Simulation summary

Q: What does r2SCAN give for SnYP2(0001) (space group R-3m)?
A: The WF is 4.93 eV.